formula; case; method; remark; initial-state O 1s core-level binding energy shift relative to the O average in the defect-free film [eV]; change in the atom's initial-state O 1s binding energy on introducing the defect [eV]
amorphous phase of In-Ga-Zn-O with 1:4:1 cation stoichiometry; "O atom (bonded to 2 In and 2 Ga; 2.86 Å from the defect) at an O vacancy (charge +2; the missing O was bonded to 1 In, 1 Ga and 1 Zn; nearest metals Ga at 2.4 Å, Zn at 2.6 Å, In at 2.6 Å, Ga at 2.8 Å and Ga at 2.9 Å)"; r²SCAN; "not checked against measurements; a learned potential made the glass; without the cell's charged background, about 0.2 eV higher per unit of positive charge; with the core hole its sign may differ"; 0.47; 0.32
amorphous In-Ga mixed oxide with a molar In-to-Ga ratio of 1:5; "O atom (neighbours Ga at 1.88 Å (which has 4 O), Ga at 1.88 Å (4 O), Ga at 1.94 Å (4 O); 2.22 Å from the defect) at an O vacancy (charge +2; the missing O was bonded to 2 In and 2 Ga; nearest metals Ga at 1.7 Å, Ga at 2.2 Å, In at 2.5 Å, In at 2.9 Å and Ga at 3.1 Å)"; r²SCAN; "not checked against measurements; a learned potential made the glass; includes a lasting rearrangement of the glass; without the cell's charged background, about 0.2 eV higher per unit of positive charge; with the core hole its sign may differ"; 1.00; 0.94
amorphous In-Ga mixed oxide with a molar In-to-Ga ratio of 1:1; "O atom (bonded to 1 In and 2 Ga; 3.45 Å from the defect) at interstitial H (charge +1; as a hydroxyl; nearest metals In at 2.6 Å, In at 2.6 Å, In at 3.0 Å, In at 3.4 Å and In at 3.4 Å)"; r²SCAN; "not checked against measurements; a learned potential made the glass; without the cell's charged background, about 0.2 eV higher per unit of positive charge; with the core hole its sign may differ"; 0.09; -0.03
amorphous In-Ga-Zn oxide (In:Ga:Zn = 2:1:3); "O atom (bonded to 3 Zn; 3.03 Å from the defect) at an O vacancy holding one H (charge -1; as H on metal; the missing O was bonded to 2 In and 2 Zn; nearest metals Zn at 1.5 Å, In at 1.7 Å, Zn at 2.1 Å, In at 2.5 Å and In at 3.5 Å)"; r²SCAN; "not checked against measurements; a learned potential made the glass; it may ionize in a larger cell; metals trap two of the electrons, and in HSE06 such forms are almost never as stable as charge +1; without the cell's charged background, about 0.2 eV higher per unit of positive charge; with the core hole its sign may differ"; -0.82; -0.16